- a-InGaZnO$_{4}$, O atom (bonded to 3 In and 1 Ga; 2.86 Å from the defect) at interstitial H (charge +1; as a hydroxyl; nearest metals Ga at 2.5 Å, Zn at 2.5 Å, Zn at 2.7 Å, Ga at 2.8 Å and Ga at 3.0 Å): HSE06 on r2SCAN geometries (remark: such values missed their lab check; a learned potential made the glass; includes a lasting rearrangement of the glass) nuclear quadrupole coupling constant C_Q of ¹⁷O 1.74 MHz